optB88-vdW run on Sc2RhGa3 in P63/mmc, (10-10) surface, 13.6 Å film (remark: doubtful: it includes the strain energy of another functional's geometry) finished: specific surface energy = 1.29 J/m²
r2SCAN run on La5Au in P4/mmm, (110) surface, 7.9 Å film finished: specific surface energy = 0.74 J/m²
r2SCAN run on tetragonal Hf5C4N(1 0 0) surface in No. 87, 10.9-Å-thick slab finished: specific surface energy = 2.45 J/m²
HSE06 run on tetragonal MgNbZn2(1 1 0) surface in No. 123, 4.1-Å-thick slab (remark: doubtful: it includes the strain energy of another functional's geometry) finished: specific surface energy = 1.30 J/m²
HSE06 run on rhombohedral Ag3Cu(11-20) surface in No. 166, 12.7-Å-thick slab (remark: doubtful: it includes the strain energy of another functional's geometry) finished: specific surface energy = 0.91 J/m²
r2SCAN run on tetragonal Ba2InO4(1 0 0) surface in No. 139, 10.5-Å-thick slab finished: specific surface energy = 0.84 J/m²
PBEsol run on LaSe2 in Immm, (100) surface, 8.6 Å film finished: specific surface energy = 0.68 J/m²
HSE06 run on hexagonal ScCu3Ga2(10-10) surface in No. 194, 3.6-Å-thick slab (remark: doubtful: it includes the strain energy of another functional's geometry) finished: specific surface energy = 1.40 J/m²
HSE06 run on tetragonal Mg2RhAu(1 1 0) surface in No. 123, 13.7-Å-thick slab (remark: doubtful: it includes the strain energy of another functional's geometry) finished: specific surface energy = 1.26 J/m²
WC run on tetragonal Y2ScZn(1 1 0) surface in No. 99, 12.1-Å-thick slab (remark: doubtful: it includes the strain energy of another functional's geometry) finished: specific surface energy = 1.25 J/m²
r2SCAN run on orthorhombic PtSnS(1 0 0) surface in No. 29, 12.2-Å-thick slab finished: specific surface energy = 1.13 J/m²
r2SCAN+D3(BJ)-ATM run on orthorhombic ordered Mg0.5Zn0.5S(0 0 1) surface in No. 62, 6.9-Å-thick slab finished: specific surface energy = 0.53 J/m²